DFT results

SrGe2As2 in R-3m, sheet, 2 layers
functional: MGGAC
electron affinity: 3.8 eV